Calculated properties

With r2SCAN with HSE06 band edges, we obtain for the point defect F_i in B4C (space group No. 8) (under the most favourable growth conditions for the dopant, Δμ_F = -3.95 eV relative to the elemental phase) (remark: a lower state may be missing; not checked against measurements) a formation energy with Fermi level at valence band top (charge +1) of 2.31 eV, a formation energy with Fermi level at valence band top (charge -1) of 8.24 eV and a formation energy with Fermi level in mid gap of 4.21 eV.
Calculations on the point defect Zn_i in WO3 (space group No. 14) (under the most favourable growth conditions for the dopant, Δμ_Zn = -1.3 eV relative to the elemental phase) with r2SCAN with HSE06 band edges + a hydrogenic model with r2SCAN's band mass (remark: a lower state may be missing; not checked against measurements) yield a formation energy with Fermi level at valence band top (charge +1) of -1.71 eV and a formation energy with Fermi level at valence band top (charge 0) of 1.38 eV.
Calculations on the point defect P_S in wurtzite CdS (space group No. 186) (at the chemical-potential limit giving the lowest formation energy, Δμ(P) = -0.24 eV, Δμ(S) = -1.53 eV (elemental references)) with r2SCAN+rVV10 with HSE06 band edges (remark: not checked against measurements) yield a formation energy with Fermi level at valence band top (charge +3) of 0.38 eV, a formation energy with Fermi level at valence band top (charge +2) of 0.80 eV, a formation energy with Fermi level at valence band top (charge +1) of 1.09 eV, a formation energy with Fermi level at valence band top (charge -1) of 2.27 eV and a formation energy with Fermi level in mid gap of 1.16 eV.
With r2SCAN with HSE06 band edges, we obtain for the point defect Ru_i in rutile GeO2 (under the most favourable growth conditions for the dopant, Δμ_Ru = 0 eV relative to the elemental phase) (remark: a lower state may be missing; an unsure finite-size correction; not checked against measurements) a formation energy with Fermi level at valence band top (charge +4) of -1.43 eV and a formation energy with Fermi level at valence band top (charge +3) of -0.70 eV.
With r2SCAN with HSE06 band edges + a hydrogenic model with r2SCAN's band mass, we obtain for the point defect Sn_Zn in B4 ZnO (at the chemical-potential limit giving the lowest formation energy, Δμ(Sn) = 0 eV, Δμ(Zn) = -0.48 eV (elemental references)) (remark: not checked against measurements) a formation energy with Fermi level at valence band top (charge +1) of -0.86 eV.
Calculations on the point defect Cl_O in ferroelectric LiNbO3 (at the chemical-potential limit giving the lowest formation energy, Δμ(Cl) = -2.13 eV, Δμ(O) = -3.56 eV (elemental references)) with r2SCAN with HSE06 band edges + a polaron self-interaction correction (remark: not converged with the cell's size; not checked against measurements) yield a formation energy with Fermi level at valence band top (charge 0) of 2.16 eV.
Calculations on the point defect Pt_Cu in cuprite (Cu2O) (atoms exchanged with reservoirs of the pure elements) with HSE06 (remark: not converged with the cell's size; a hybrid suits this metal reservoir poorly; not checked against measurements) yield a formation energy with Fermi level at valence band top (charge +1) of 0.90 eV.
With r2SCAN+rVV10 with HSE06 band edges, we obtain for interstitial Cl in cristobalite-like GeSe2 (space group I-42d) (in the growth that favours it most, with chemical potentials relative to the elements of -1.22 eV for Cl) (remark: a lower state may be missing; not checked against measurements) a formation energy with Fermi level at valence band top (charge +1) of 0.89 eV, a formation energy with Fermi level at valence band top (charge 0) of 2.41 eV, a formation energy with Fermi level at valence band top (charge -1) of 3.67 eV and a formation energy with Fermi level in mid gap of 2.07 eV.
Calculations on the point defect As_O in HfO2 (space group No. 137) (at the chemical-potential limit giving the lowest formation energy, Δμ(As) = -0.22 eV, Δμ(O) = -4.59 eV (elemental references)) with r2SCAN with HSE06 band edges (remark: not checked against measurements) yield a formation energy with Fermi level at valence band top (charge +5) of -11.88 eV, a formation energy with Fermi level at valence band top (charge +3) of -4.73 eV, a formation energy with Fermi level at valence band top (charge +2) of -1.51 eV, a formation energy with Fermi level at valence band top (charge +1) of 1.30 eV, a formation energy with Fermi level at valence band top (charge 0) of 5.37 eV and a formation energy with Fermi level at valence band top (charge -1) of 8.43 eV.
With r2SCAN with HSE06 band edges, we obtain for the point defect Ge_Zr in HfZrO4 (space group No. 65) (at the chemical-potential limit giving the lowest formation energy, Δμ(Ge) = -3.38 eV, Δμ(Zr) = -9.04 eV (elemental references)) (remark: the host itself is unstable; the chemical potentials are unsure; not checked against measurements) a formation energy with Fermi level at valence band top (charge +2) of 0.30 eV, a formation energy with Fermi level at valence band top (charge 0) of 0.81 eV, a formation energy with Fermi level at valence band top (charge -1) of 5.14 eV, a formation energy with Fermi level at valence band top (charge -2) of 8.63 eV and a formation energy with Fermi level in mid gap of 0.81 eV.
With r2SCAN with HSE06 band edges + a hydrogenic model with r2SCAN's band mass, we obtain for interstitial B in FeSi-type RuSi (space group P213) (in the growth that favours it most, with chemical potentials relative to the elements of -0.06 eV for B) (remark: an unsure finite-size correction; a lower state may be missing; not checked against measurements) a formation energy with Fermi level at valence band top (charge +2) of 2.07 eV, a formation energy with Fermi level at valence band top (charge +1) of 2.76 eV and a formation energy with Fermi level at valence band top (charge 0) of 3.49 eV.
With r2SCAN with HSE06 band edges + a hydrogenic model with r2SCAN's band mass, we obtain for the point defect Be_Ge in zincblende GeSi (at the chemical-potential limit giving the lowest formation energy, Δμ(Be) = 0 eV, Δμ(Ge) = 0 eV (elemental references)) (remark: not checked against measurements) a formation energy with Fermi level at valence band top (charge 0) of 2.33 eV and a formation energy with Fermi level at valence band top (charge -1) of 2.37 eV.